{"formula": "InGaN2", "sg": "P63mc", "case": "at 2 GPa", "xc": "GFN1-xTB (tight binding)", "atomic volume [Å³ per atom]": 14}